Computed values

We ran LAK on r²SCAN geometries on an O atom (bonded to 2 In and 1 Ga; to 2 In, 1 Ga and 1 Zn without the defect; 2.51 Å from the defect) at an O vacancy (charge +2; the missing O was bonded to 1 Ga and 2 Zn; nearest metals Zn at 2.4 Å, Ga at 2.5 Å, Zn at 2.7 Å, Zn at 3.0 Å and Zn at 3.4 Å) in a-InGaZnO (In:Ga:Zn = 5:1:3) (remark: such values missed their lab check; a learned potential made the glass; includes a lasting rearrangement of the glass; the sign means little, as η is near 1) and found that its ¹⁷O quadrupolar coupling constant C_Q is -4.20 MHz. When an O atom (bonded to 1 Ga and 2 Zn; to 2 In and 1 Zn without the defect; 1.78 Å from the defect) at interstitial H (charge -1; as a hydroxyl; nearest metals Zn at 2.2 Å, Ga at 2.4 Å, Ga at 2.6 Å, In at 2.7 Å and Ga at 3.1 Å) in amorphous InGaZnO4 is calculated with r2SCAN meta-GGA (remark: such values missed their lab check; a learned potential made the glass; the structure isn't a minimum in HSE06; metals trap two of the electrons, and in HSE06 such forms are almost never as stable as charge +1; includes a lasting rearrangement of the glass; the sign means little, as η is near 1), the ¹⁷O quadrupolar coupling constant C_Q is -2.95 MHz and the EFG tensor asymmetry is 0.99.